DFT results

Formula; Space group; Case; Method; Remark; Result
amorphous InGaZnO4 of low density (4.75 g/cm³); -; In atom (bonded to 5 O at 2.07 to 2.22 Å), defect-free, quenched sample 3; HSE06 on r2SCAN geometries; "such values missed their lab check, which had only other elements; a learned potential made the glass"; ¹¹⁵In quadrupolar coupling constant C_Q -221 MHz
amorphous InGaZnO_x (In/Ga/Zn molar ratio 4/2/3); -; "O atom (bonded to 2 In and 2 Zn; 3.59 Å from the defect) at an O vacancy holding one H (charge -1; as H on metal; the missing O was bonded to 2 In and 2 Ga; nearest metals In at 1.5 Å, Zn at 1.7 Å, In at 2.3 Å, Ga at 2.8 Å and Ga at 3.7 Å)"; LAK on r2SCAN geometries; "such values missed their lab check; a learned potential made the glass; metals trap two of the electrons, and in HSE06 such forms are almost never as stable as charge +1"; ¹⁷O QCC (C_Q) -2.08 MHz
diamond cubic silicon; Fd3̄m, No. 227; Be on a lattice site, growth conditions chosen to minimise the dopant's formation energy, chemical potentials of 0 eV (Be) and 0 eV (Si) referenced to the elements; r2SCAN with HSE06 band edges; not checked against measurements; "charge-state 0 formation energy (E_F at the VB maximum) 2.51 eV; charge-state -1 formation energy (E_F at the VB maximum) 2.71 eV; charge-state -2 formation energy (E_F at the VB maximum) 3.19 eV; defect formation energy with E_F halfway between the VBM and CBM 2.04 eV"
polar o-phase of ZrO₂ (Pca2₁); -; +3% biaxially strained (001) film, homogeneous polarization reversal along the T-phase path; PBEsol; "not checked against measurements; the tetragonal structure is no minimum here, so the path may pass by others"; half of the polarisation reversal 2P_s along the c-axis 41.4 μC/cm2